At the r²SCAN level, the (0001) surface of ZrFe6Ge6 (space group P6/mmm) (ending in 2 Ge over Ge) shows a work function φ of 5.10 eV.

At the r²SCAN level, a (010) slab of scandium monoxide (space group #59) (top layer a half-occupied layer of ScO, then O) shows a work function φ of 3.16 eV.

According to r²SCAN, a (001) slab of AlPd3Ti (space group #63) (top layer AlPd3Ti, then AlPd3Ti) has a work function φ of 4.46 eV.

According to r2SCAN+rVV10, a (101) slab of BeSb2Sn (space group #122) (top layer Sb, then Be) has a work function φ of 4.99 eV.

According to r2SCAN+rVV10, the (111) surface of Ba6Sn2NF (space group Fm-3m) (ending in half a plane of F over Ba3Sn) has a work function φ of 2.42 eV.

At the r²SCAN level, the (111) surface of Heusler Pd2MnAl (space group Fm-3m) (ending in half a plane of Pd over Al) shows a work function φ of 4.46 eV.

According to r2SCAN+rVV10, a (0001) slab of La5Sb3 (space group #193) (top layer La3Sb3, then 2 La) has a work function φ of 3.04 eV.

At the r²SCAN level, a (101) slab of GaPdY (space group #62) (top layer YPd, then Y) shows a work function φ of 3.21 eV.